Formula	Functional	Remark	per-atom energy of added monolayer 3 with the unstrained bulk metal as zero [eV]
pseudomorphically strained Cu thin film on an adsorbate-free cubic TaN(100) substrate	rev-vdW-DF2	the same calculation in r2SCAN+rVV10 missed its lab check on wetting; includes a change of the substrate itself; a soft, vacancy-free slab, unlike the real crystal	0.24